{"formula": "monoclinic hafnium oxide", "sg": "P2₁/c", "case": "barium on the hafnium site (Ba_Hf), net spin 0 μB at charge 0 and 1 μB at charge -1", "xc": "HSE06", "remark": "one charge is never the lowest (negative U)", "mass-weighted displacement ΔQ between the charge states (0/-1) [amu^½ Å]": 4.88, "largest displacement of an atom between the charge states (0/-1) [Å]": 0.48}
{"formula": "β-silicon nitride", "case": "iridium on the silicon site (Ir_Si), net spin 1 μB at charge -2 and 0 μB at charge -3, in a metastable form at charge -2", "xc": "r2SCAN", "remark": "the spin is unsure", "mass-weighted displacement ΔQ between the charge states (-2/-3) [amu^½ Å]": 5.29, "largest displacement of an atom between the charge states (-2/-3) [Å]": 0.77}
{"formula": "sinoite (disilicon dinitride oxide)", "case": "hydrogen at an interstitial site (Hᵢ), net spin 1 μB at charge 0 and 0 μB at charge -1", "xc": "HSE06", "remark": "one charge is never the lowest (negative U)", "mass-weighted displacement ΔQ between the charge states (0/-1) [amu^½ Å]": 3.53, "largest displacement of an atom between the charge states (0/-1) [Å]": 1.42}
{"formula": "alpha-alumina", "case": "phosphorus on the aluminum site (P_Al), net spin 0 μB at charge +2 and 1 μB at charge +1", "xc": "r2SCAN", "remark": "one charge is never the lowest (negative U)", "mass-weighted displacement ΔQ between the charge states (+2/+1) [amu^½ Å]": 3.01, "largest displacement of an atom between the charge states (+2/+1) [Å]": 0.32}
{"formula": "diamond cubic silicon", "sg": "Fd3̄m", "case": "vacancy–tin defect pair (V_Si–Sn_Si), net spin 1 μB at charge -1 and 0 μB at charge -2", "xc": "r2SCAN", "remark": "it has rearranged away from the named sites; one charge would lose its carrier to a band", "mass-weighted displacement ΔQ between the charge states (-1/-2) [amu^½ Å]": 0.56, "largest displacement of an atom between the charge states (-1/-2) [Å]": 0.03}
{"formula": "CuAu-type In₀.₅Ga₀.₅As", "case": "platinum on the gallium site (Pt_Ga), net spin 0 μB at charge +1 and 1 μB at charge 0", "xc": "DD-r2SCAN", "remark": "the spin is unsure", "mass-weighted displacement ΔQ between the charge states (+1/0) [amu^½ Å]": 1.67, "largest displacement of an atom between the charge states (+1/0) [Å]": 0.06}
{"formula": "4H-silicon carbide", "case": "vacancy–oxygen defect pair (V_Si–O_C), on the hexagonal site of C and the quasi-cubic site of Si, net spin 1 μB at charge +1 and 2 μB at charge 0", "xc": "r2SCAN", "remark": "may be a broken-symmetry spin state", "mass-weighted displacement ΔQ between the charge states (+1/0) [amu^½ Å]": 0.63, "largest displacement of an atom between the charge states (+1/0) [Å]": 0.06}
{"formula": "bixbyite indium oxide", "sg": "Ia3̄", "case": "iron on the indium site (Fe_In), on the In site with 6 O neighbours at a mean 2.19 Å, net spin 4 μB at charge +1 and 5 μB at charge 0", "xc": "r2SCAN", "mass-weighted displacement ΔQ between the charge states (+1/0) [amu^½ Å]": 2.10, "largest displacement of an atom between the charge states (+1/0) [Å]": 0.16}
{"formula": "wurtzite GaN", "sg": "P63mc", "case": "Sn on Ga's site next to a vacancy of N, net spin 0 μB at charge +2 and 1 μB at charge +1", "xc": "HISS", "mass-weighted displacement ΔQ between the charge states (+2/+1) [amu^½ Å]": 2.56, "largest displacement of an atom between the charge states (+2/+1) [Å]": 0.15}
{"formula": "IGZO", "sg": "P2/m", "case": "nitrogen at an interstitial site (Nᵢ), with its cations ordered, net spin 1 μB at charge +2 and 2 μB at charge +1, in a metastable form at charge +2", "xc": "DD-r2SCAN", "remark": "one charge is never the lowest (negative U)", "mass-weighted displacement ΔQ between the charge states (+2/+1) [amu^½ Å]": 5.33, "largest displacement of an atom between the charge states (+2/+1) [Å]": 0.39}
{"formula": "monoclinic zirconia", "case": "rhenium on the zirconium site (Re_Zr), net spin 3 μB at charge 0 and 2 μB at charge -1", "xc": "HISS", "mass-weighted displacement ΔQ between the charge states (0/-1) [amu^½ Å]": 1.29, "largest displacement of an atom between the charge states (0/-1) [Å]": 0.14}
{"formula": "α-quartz silica", "case": "bromine on the oxygen site (Br_O), net spin 1 μB at charge 0 and 0 μB at charge -1", "xc": "HSE06", "mass-weighted displacement ΔQ between the charge states (0/-1) [amu^½ Å]": 6.98, "largest displacement of an atom between the charge states (0/-1) [Å]": 0.53}